Simulation summary

| Compound | Symmetry | System | Theory | Remark | Result |
|---|---|---|---|---|---|
| monoclinic HfO2 | P21/c | F on O's site next to Ti on Hf's site, charge -1, spin 1, on the O site with 3 Hf at a mean 2.08 Å, about C1 symmetry, nucleus: O with 3 Hf at 2.10 to 2.19 Å and 1 Ti at 2.23 Å, 2.23 Å from the atom with the most spin | PBEsol on HSE06 geometries | - | ¹⁷O Fermi contact term 2.46 MHz; uniaxial hyperfine constant b of the oxygen-17 nucleus (A∥ = a + 2b) -1.32 MHz; Voronoi atomic spin population ρ 0.046 electrons |
| sapphire (Al2O3) | - | Cl_O-Ga_Al associate, charge +2, spin 1/2, about C1 symmetry, nucleus: O with 4 Al at 1.90 to 2.10 Å, 2.34 Å from the atom with the most spin | DD-PBE0 on HSE06 geometries | - | ¹⁷O Fermi contact term -46.5 MHz; uniaxial hyperfine constant b of the oxygen-17 nucleus (A∥ = a + 2b) -51.1 MHz; eQV_zz/h at the ¹⁷O nucleus -3.59 MHz; Voronoi atomic spin population ρ 0.300 electrons |
| monoclinic ZrO2 | P21/c | Se on O's site, charge -1, spin 1/2, on the O site with 3 Zr at a mean 2.09 Å, about C1 symmetry, nucleus: O with 4 Zr at 2.15 to 2.27 Å, 2.27 Å from the atom with the most spin | r2SCAN on HSE06 geometries | in a test radical the isotropic part was over 25% off the all-electron value | ¹⁷O Fermi contact term -0.17 MHz; uniaxial hyperfine constant b of the oxygen-17 nucleus (A∥ = a + 2b) -1.88 MHz |